Ag5Zn2F12 [C2/m] / r2SCAN / mean Bader basin volume (Ag): 17.3 Å³ / mean Bader basin volume (Zn): 8.4 Å³ / mean Bader basin volume (F): 13.5 Å³